Calculated properties

r²SCAN gives Nb3W4Mo (I4/mmm) a lattice parameter a of 4.536 Å, a cell parameter along the c axis of 25.74 Å, a ρ of 13.92 g/cc, a ⟨d_NN⟩ of 2.773 Å, a distance from niobium to the closest atom in its first coordination shell of 2.762 Å and a first-shell Nb bond distance (max.) of 2.800 Å.